F-for-O substitution in a monoclinic HfO2(010) stack with TiN(001) electrodes on both sides and 3.7 extra O per nm² (7.4 Å from the electrode's outer plane at interface 1, in the monoclinic HfO2, at a site bonded to 3 Hf, 9.4×10¹³ per cm²) was studied in r²SCAN (remark: one site in one model), where its electrons donated by the defect to the electrode (Bader) equals 0.59, its Bader partial charge of F equals -0.81 e and its nearest-neighbour distance of the F atom (F–Hf) equals 2.140 Å.